According to r2SCAN+rVV10, Mg3NTe2 [P4/nmm] has a formation enthalpy of -0.89 eV/atom.

According to r2SCAN+rVV10, Ag3AlP2 [P1] has a formation enthalpy of -0.18 eV/atom.